DFT results

According to DFT (r2SCAN), LaCo2 (P6/mmm) has a shear modulus of 37 GPa and a Young's modulus of 97 GPa.
According to DFT-PBEsol, indium bismuth arsenide (In2BiAs) (I-42d) has a shear modulus of 20 GPa and a Young's modulus of 52 GPa.